First-principles data

Crystal  Symmetry  Case  Theory  Hole conductivity effective mass (directional harmonic mean) [m0]  Second-order elastic constant C11 [GPa]  Second-order elastic constant C12 [GPa]  Second-order elastic constant C13 [GPa]  Second-order elastic constant C33 [GPa]
Pb2Lu2O5  #123  on the lattice of Ba2Lu2O5  r2SCAN  0.787  80.59  171.3  51.96  115.6